Simulation summary

Experimentally, CsSnI3 (Pm-3m) has a = 6.219 Å (α, cubic perovskite, high-temperature phase, stable above 426 K).
Task: estimate the DFT (PBEsol) result for cubic CsSnI$_3$ (Pm-3m, #221).
Answer: a-axis length 6.158 Å, ρ$_{calc}$ 4.496 g/cm^3, mean nearest-neighbour (NN) spacing 3.334 Å, minimum distance from Cs to its nearest neighbors 4.354 Å and longest Cs–X distance (X = first-shell neighbor) 4.354 Å

Q: What does DFT (PBEsol) give for LaNi$_2$Si$_3$ (P6/mmm, #191)?
A: The a-axis length is 5.191 Å, the c-axis lattice parameter is 3.815 Å, the ρ$_{calc}$ is 6.352 g/cm^3, the mean nearest-neighbour (NN) spacing is 2.521 Å, the minimum distance from La to its nearest neighbors is 2.997 Å and the longest La–X distance (X = first-shell neighbor) is 3.221 Å.